harmonic transition-state theory on rev-vdW-DF2 run on Al(CH₃CH(CH₂)CH₃)I2* -> AlI₂* + CH₃CH(CH₂)CH₃* on D023-ZrAl₃(110), Al terminated (remark: this method missed its lab check on barriers; no saddle, as the path falls straight to the products; a reactant or product has no intact minimum) finished: log10 of the backward rate constant in site⁻¹ s⁻¹ at 300 °C and unit coverages = 11.0
HSE06 hybrid DFT run on alpha-Al2O3 (R-3c), interstitial Cu, net spin 1 μB at charge 0 and 0 μB at charge -1, in a metastable form at charge -1 (remark: one charge is never the lowest (negative U)) finished: charge-state transition level (1−/0) referenced to the VBM = 7.32 eV, charge-state transition level (1−/0) under the CBM = 0.79 eV
r2SCAN meta-GGA run on W substituted for Cu at the (211) twin boundary of the θ phase CuAl₂, 2.71 solute atoms/nm² (remark: may include another fault beside the boundary) finished: nearest-neighbor W-Al distance (shortest) = 2.46 Å, nearest-neighbor W-Cu distance (shortest) = 2.50 Å, Bader charge on the tungsten solute = -4.10 e, expansion normal to the boundary relative to the clean boundary = 0.07 Å
r2SCAN+rVV10 run on a free-standing (01-11) film of 6 cation layers cut from hexagonal (P-3m1) La2O3, indexed on a 3.9 × 3.9 × 6.1 Å cell, at +2% biaxial strain, bare (remark: not checked against measurements) finished: in-plane stress along the 4.01 Å cell edge in the bulk crystal at the same strain (tensile positive) = 1.85 GPa, in-plane normal stress of the equally strained bulk transverse to the 4.01 Å lattice vector (positive in tension) = 2.12 GPa, absolute in-plane shear stress of the equally strained bulk along the 4.01 Å lattice vector = 0.03 GPa, surface stress f_xx (x along the 4.01 Å cell edge, tensile > 0) = 2.22 N/m, surface stress τ transverse to the 4.01 Å unit-cell edge (τ > 0 tensile) = 1.09 N/m, abs. shear surface stress (along the 4.01 Å cell axis) = 0.02 N/m
RPBE + dilute-defect thermodynamics run on tungsten disilicide (I4/mmm), Si-rich by 0.2 at.% (remark: the same calculation in r2SCAN missed its lab check on diffusion in compounds; may not be converged with the cell's size) finished: effective E_a of diffusion by the Si vacancy mechanism at 300 °C, basal plane, sum of formation and migration energies = 3.20 eV, effective E_a of diffusion by the W vacancy mechanism at 300 °C, basal plane, sum of formation and migration energies = 5.68 eV, Arrhenius activation energy of D_⊥c for the W antisite-vacancy pair at 300 °C, including defect formation and migration = 9.36 eV, in-plane (basal) effective diffusion activation energy for interstitial Si at 300 °C, sum of formation and migration energies = 5.17 eV
DFT (PBEsol) run on Co substituting for Cu at the coincidence interface of Al-terminated θ-CuAl2(001) with Ti(0001), 1.08 nm² of interface per solute atom, supercell with 3:15 surface cells, rotation angle 15°, in-plane strains in Ti of 0.1% and -3.6% (remark: the same calculation in r2SCAN missed its lab check; an idealized interface, with no sites tried inside the Ti; the partner has distorted; the interface was relaxed in a higher electronic state; the conductor would break within itself first; the fracture surfaces are metastable) finished: change in Griffith work of interfacial separation per solute atom (Rice-Wang, negative if embrittling), solute on the CuAl₂ fracture surface = -0.17 eV
r2SCAN + one-dimensional multiphonon theory with HSE06 coupling run on gallium nitride, S–vacancy defect pair (SN–VN), spin magnetic moments of 0 and 1 μB in charge states +2 and +1, respectively (remark: the pair isn't bound at some charges; other routes probably dominate; such values missed their lab check badly, and real capture can be far faster) finished: σ_p (direct multiphonon, 300 K, q = +1) = 2.4e-21 cm²
r2SCAN+rVV10 run on HfAl₂O₅ with an amorphous structure, reaction Hf-O + NH3 → Hf-NH2 + H-O of one molecule with one Hf-O bond, at one 3.89 Å bond picked for a low transition state, with the attacked Hf bonded to 6 O, and the leaving O to 1 Al and 2 Hf at angles of 64°, 67° and 134° to the bond, with the molecule beside it, before it reacts (remark: a learned potential made the glass; other bonds change too) finished: Bader charge on Hf at the site of attack = 2.60 e, leaving O Bader charge = -1.46 e, QTAIM charge of the molecule's N atom = -1.36 e, Bader effective charge of the H atom that undergoes transfer = 0.45 e
rev-vdW-DF2//r2SCAN+rVV10 run on RuCp2 adsorbed on bare 4H-SiC(11-20), coverage 0.93 per nm², intact (remark: the same calculation in r2SCAN+rVV10 missed its lab check; partly dissociated, with a bond stretched by over 18%) finished: E_ad (negative values indicate attraction to the surface) = -3.07 eV
r2SCAN meta-GGA run on molybdenum (Im3̄m), Ru_Mo-O_i pair, 108-site cell, 1.96 Å separation, no common host neighbours, O with 4 Mo neighbours finished: V_rel(pair) − ΣV_rel(isolated defects) = -0.1 Å³, maximum host-atom displacement = 0.31 Å, partial charge on ruthenium from Bader analysis = -0.56 e, shortest Ru-Mo interatomic distance = 2.49 Å, off-centre shift of ruthenium relative to its lattice site = 0.43 Å, partial charge on oxygen from Bader analysis = -1.21 e
DFT-LDA run on 4H-RbNbO₃, fully relaxed (remark: not checked against measurements; the perovskite cell is probably only metastable; the 4H hexagonal cell's phonons weren't tested) finished: energy relative to perovskite = 322.6 meV per formula unit
r2SCAN molecular dynamics run on clean Ge(100)-p(2×2) buckled-dimer surface after addition of 1.6 O atoms per nm², recoil ejection of Ge from the surface, kick along the outward normal to the Ge atom, which has 3 Ge-Ge and 2 Ge-O bonds to the surface and lies 0.82 Å below the highest atom, 1.28 nm² cell at 0 K, one trajectory after a recoil of 5.984 eV, the departing fragment being the kicked atoms with any ligands that hung on them, less any that have broken away finished: sum of the atomic-sphere magnetic moments of the departing fragment at 14.63 fs = 0.00 μB, sum of the atomic-sphere magnetic moments of the departing fragment at 27.8 fs = 0.00 μB, sum of the atomic-sphere magnetic moments of the departing fragment at 45.05 fs = 0.21 μB, sum of the atomic-sphere magnetic moments of the departing fragment at 62.99 fs = 0.05 μB, sum of the atomic-sphere magnetic moments of the departing fragment at 83.99 fs = 0.06 μB, sum of the atomic-sphere magnetic moments of the departing fragment at 110.99 fs = 0.02 μB
ωB97M-V/SMD//B3LYP-D4 run on third TS of the aqueous AlCl₂(H₂O)-PH₂ + HF reaction (Al-P bond-breaking pathway, cluster model of AlP), 3 further explicit waters, etchant at 1 mol/L, a path on which the metal first binds the new group; at this point: Al-P breaks finished: WBI of the Al–P bond to the leaving group = 0.25, IAO-derived charge of the aluminum center = 1.18 e, IAO partial charge of the leaving phosphorus atom = 0.15 e
ωB97M-V//ωB97X-D3(BJ) run on gas-phase proton-transfer reaction In(CH₃)₃ + CH₃SH → In(CH₃S)(CH₃)₂ + CH₄ (remark: this method missed its lab check on activation energies) finished: enthalpy of activation at 298 K (singlet pathway, from separated reactants) = 41.8 kJ/mol
HSE06 ΔSCF on r2SCAN geometries run on HfZrO4 (Pc), Al on Zr's site next to F on O's site, polar orthorhombic phase, Hf and Zr in alternate (001) planes, charge -2, on the O site with 2 Zr at 2.04 to 2.16 Å and 1 Hf at 2.13 Å, atom: Al with 5 O at 1.90 to 1.99 Å and 1 F at 1.92 Å, part of the defect (remark: such values missed their lab check, which had only other elements) finished: Al 2p core-level shift with respect to Al_Hf in the -1 charge state = 0.02 eV
r2SCAN ΔSCF on r2SCAN+rVV10 geometries run on ZrO₂(1̄11) (monoclinic, clean surface), Zr atom (bonded to 4 N, and to 2 O of the surface) of intact adsorbed Zr(NEtMe)4, adsorbed at a surface density of 0.75 × 10¹⁴ per cm² (remark: its lab check passed, but had no case like this; its calibration, in a metal, may not carry over; less sure for a transition metal in a compound) finished: E_B(Zr 3d5/2) (adsorbate-free surface E_vac = 0, calibrated to one experimental line) = 185.68 eV